DFT results

DFT-HSE06 predicts that In$_2$Cu$_3$Pd$_4$ (space group #12) has a mean density of states in a window of roughly ±0.2 eV centred on E$_F$ of 0.271 states/eV per atom.
DFT-HSE06 predicts that vanadium at the Si position in thortveitite (scandium disilicate) (space group #12) (on 1 of 8 sublattice sites) has an a-axis lattice constant of 6.467 Å, a lattice constant b of 8.547 Å, a unit-cell parameter c of 4.745 Å, a mean distance between the dopant and its 4 nearest neighbours of 1.775 Å and a change in cell volume per atom of 1.300 %.